First-principles data

[HSE06 ΔSCF on r2SCAN+rVV10 geometries] clean α-Al2O3(0001) slab, Cl atom (bonded to Al of the surface) of reacted SiMeCl3 (split into CH3Cl2Si (on Al and O) and Cl (on Al)), coverage = 0.73/nm2 (remark: its lab check passed, but had no case like this; other products may be lower): Cl 2p3/2 core-level binding energy (CLBE, from the surface's pre-adsorption vacuum level, aligned to one measured peak) = 202.97 eV
[RPBE ΔSCF on r2SCAN+rVV10 geometries] adsorbate-free Ru (0001) facet, Cl atom (bonded to W, and to Ru of the surface; one of 2 alike) of intact adsorbed WCl5, coverage = 0.99/nm2 (remark: its lab check passed, but had no case like this; at best metastable, as a reacted form is lower): Cl 2p3/2 XPS peak position on a Fermi-referenced binding-energy scale calibrated with one measured line = 198.92 eV
[HSE06 ΔSCF on r2SCAN+rVV10 geometries] amorphous SiO2 with 4.1 OH groups/nm², Cl atom (in Cl2MoO; bonded to Mo; accepting an H bond from O; one of 2 alike) of the adsorbed product of the step O-H* + O-MoOCl3* → (O)2MoOCl2* + HCl (earlier: MoOCl4 binds at O-H and loses Cl as HCl), coverage = 0.69/nm2 (remark: its lab check passed, but had no case like this; one small patch, and a learned potential made the glass; the surface is metastable, as it has a lower form; the product may have lower forms): Cl 2p3/2 core-level binding energy (CLBE, from the surface's pre-adsorption vacuum level, aligned to one measured peak) = 205.07 eV
[r2SCAN ΔSCF on r2SCAN+rVV10 geometries] (-111)-oriented monoclinic HfO2 after surface hydroxylation (2.3 × 10¹⁴ terminal and 2.3 × 10¹⁴ bridging OH groups/cm²), Cl atom (in Cl3Hf; bonded to Hf, and to Hf of the surface; one of 2 alike) of reacted HfCl4 (split into Cl3Hf (on Hf and O) and Cl (on Hf)), coverage = 0.76/nm2 (remark: its lab check passed, but had no case like this; other products may be lower): Cl 2p3/2 core-level binding energy (CLBE, from the surface's pre-adsorption vacuum level, aligned to one measured peak) = 203.83 eV
[r2SCAN ΔSCF on r2SCAN+rVV10 geometries] bare β-Si3N4 (0001) surface, Cl atom (in BCl2; bonded to B) of reacted BCl3 (split into BCl2 (on N and Si) and Cl (on Si)), coverage = 0.67/nm2 (remark: its lab check passed, but had no case like this; the surface is metastable, as it has a lower form; other products may be lower): Cl 2p3/2 core-level binding energy (CLBE, from the surface's pre-adsorption vacuum level, aligned to one measured peak) = 206.31 eV
[r2SCAN ΔSCF on r2SCAN+rVV10 geometries] adsorbate-free Ir (111) facet, Cl atom (bonded to 3 Ir of the surface) of the adsorbed product of the step TaCl5 → TaCl4* + Cl*, coverage = 0.98/nm2 (remark: its lab check passed, but had no case like this; the product may have lower forms): Cl 2p3/2 XPS peak position on a Fermi-referenced binding-energy scale calibrated with one measured line = 198.72 eV
[PBEsol ΔSCF on r2SCAN+rVV10 geometries] unpassivated silicon (100) in the p(2×2) tilted-dimer structure, Cl atom (in Cl2Sn; bonded to Sn, and to Si of the surface; one of 2 alike) of reacted SnCl4 (split into Cl2Sn (on Si) and 2 × Cl (on Si)), coverage = 0.85/nm2 (remark: its lab check passed, but had no case like this; other products may be lower): Cl 2p3/2 core-level binding energy (CLBE, from the surface's pre-adsorption vacuum level, aligned to one measured peak) = 204.18 eV
[r2SCAN ΔSCF on r2SCAN+rVV10 geometries] amorphous InGaZnO4 with 6.9 OH groups/nm², Cl atom (in Cl2Hf; bonded to Hf; one of 2 alike) of the adsorbed product of the step O-H* + O-HfCl3* → (O)2HfCl2* + HCl (earlier: HfCl4 binds at O-H and loses Cl as HCl), coverage = 0.86/nm2 (remark: its lab check passed, but had no case like this; one small patch, and a learned potential made the glass; the surface is metastable, as it has a lower form; the product may have lower forms): Cl 2p3/2 core-level binding energy (CLBE, from the surface's pre-adsorption vacuum level, aligned to one measured peak) = 203.53 eV
[HSE06 ΔSCF on r2SCAN+rVV10 geometries] adsorbate-free hexagonal La2O3(0001), Cl atom (bonded to 3 La of the surface) of the adsorbed product of the step MoO2Cl2 → MoO2Cl* + Cl*, coverage = 0.83/nm2 (remark: its lab check passed, but had no case like this; the product may have lower forms; a little less sure, as it converged slowly): Cl 2p3/2 core-level binding energy (CLBE, from the surface's pre-adsorption vacuum level, aligned to one measured peak) = 203.21 eV
[HSE06 ΔSCF on r2SCAN+rVV10 geometries] amorphous Ta2O5 with 4.7 OH per nm², Cl atom (in Cl2HHfO; bonded to Hf; accepting an H bond from O; one of 2 alike) of the adsorbed product of the step O-HfCl3* + H2O → O-HfCl2(OH)* + HCl (earlier: HfCl4 binds at O-H and loses Cl as HCl), coverage 0.79 per nm² (remark: its lab check passed, but had no case like this; one small patch, and a learned potential made the glass; the surface is metastable, as it has a lower form; the product may have lower forms): Cl 2p3/2 core-level binding energy (CLBE, from the surface's pre-adsorption vacuum level, aligned to one measured peak) = 203.09 eV
[PBEsol ΔSCF on r2SCAN+rVV10 geometries] bare AlN(10-10), Cl atom (bonded to Al of the surface) of reacted SiCl4 (split into Cl3Si (on Al and N) and Cl (on Al)), coverage 1.08 per nm² (remark: its lab check passed, but had no case like this; other products may be lower): Cl 2p3/2 core-level binding energy (CLBE, from the surface's pre-adsorption vacuum level, aligned to one measured peak) = 203.62 eV
[PBEsol ΔSCF on r2SCAN+rVV10 geometries] clean (110)-oriented RuAl surface, Cl atom (in Cl2Si; bonded to Si, and to Ru of the surface) of reacted SiCl4 (split into Cl2Si (on Ru) and 2 × Cl (on Al and Ru)), coverage = 1.00/nm2 (remark: its lab check passed, but had no case like this; other products may be lower): Cl 2p3/2 XPS peak position on a Fermi-referenced binding-energy scale calibrated with one measured line = 199.32 eV
[PBEsol ΔSCF on r2SCAN+rVV10 geometries] clean NiSi(010) (Pnma setting, b the shortest axis), Cl atom (bonded to Si, and to Ni of the surface) of intact adsorbed SiMe3Cl, coverage = 0.89/nm2 (remark: its lab check passed, but had no case like this; the thin slab distorts; the surface is metastable, as it has a lower form; at best metastable, as a reacted form is lower): Cl 2p3/2 XPS peak position on a Fermi-referenced binding-energy scale calibrated with one measured line = 199.89 eV
[HSE06 ΔSCF on r2SCAN+rVV10 geometries] hydroxylated monoclinic ZrO2(-111) surface (4.5 bridging OH/nm²), Cl atom (in Cl2HHfO; bonded to Hf) of the adsorbed product of the step O-HfCl3* + H2O → O-HfCl2(OH)* + HCl (earlier: HfCl4 binds at O-H and loses Cl as HCl), coverage = 0.75/nm2 (remark: its lab check passed, but had no case like this; the product may have lower forms): Cl 2p3/2 core-level binding energy (CLBE, from the surface's pre-adsorption vacuum level, aligned to one measured peak) = 203.12 eV
[r2SCAN ΔSCF on r2SCAN+rVV10 geometries] Si0.5Ge0.5(100)-(2×1) slab whose dimer atoms each carry one H, Cl atom (bonded to Ge of the surface) of reacted SOCl2 (split into ClOS (on Si) and Cl (on Ge)), coverage = 0.82/nm2 (remark: its lab check passed, but had no case like this; one random arrangement of the alloy; other products may be lower): Cl 2p3/2 core-level binding energy (CLBE, from the surface's pre-adsorption vacuum level, aligned to one measured peak) = 203.33 eV
[r2SCAN ΔSCF on r2SCAN+rVV10 geometries] adsorbate-free Rh (111) facet, Cl atom (in Cl4Mo; bonded to Mo, and to Rh of the surface; one of 2 alike) of the adsorbed product of the step MoCl5 → MoCl4* + Cl*, coverage = 1.01/nm2 (remark: its lab check passed, but had no case like this; the product may have lower forms): Cl 2p3/2 XPS peak position on a Fermi-referenced binding-energy scale calibrated with one measured line = 198.39 eV
[r2SCAN ΔSCF on r2SCAN+rVV10 geometries] Mo(110)-(2×1) with 0.5 ML of O in threefold hollow sites, Cl atom (in Cl3Ti; bonded to Ti) of the adsorbed product of the step TiCl4 → TiCl3* + Cl*, coverage = 0.89/nm2 (remark: its lab check passed, but had no case like this; the product may have lower forms): Cl 2p3/2 XPS peak position on a Fermi-referenced binding-energy scale calibrated with one measured line = 198.32 eV
[RPBE ΔSCF on r2SCAN+rVV10 geometries] bare cubic TaN(100), distorted, Cl atom (bonded to Ta of the surface) of reacted SiMe3Cl (split into C3H9Si (on Ta) and Cl (on Ta)), coverage 0.65 per nm² (remark: its lab check passed, but had no case like this; the thin slab distorts; the surface is metastable, as it has a lower form; the slab is probably too thin, so it may be 0.4 eV off; other products may be lower): Cl 2p3/2 XPS peak position on a Fermi-referenced binding-energy scale calibrated with one measured line = 198.47 eV
[RPBE ΔSCF on r2SCAN+rVV10 geometries] bare TiN(100), Cl atom (bonded to Al, and to Ti of the surface; one of 3 alike) of intact adsorbed AlCl3, coverage 0.86 per nm² (remark: its lab check passed, but had no case like this): Cl 2p3/2 XPS peak position on a Fermi-referenced binding-energy scale calibrated with one measured line = 200.28 eV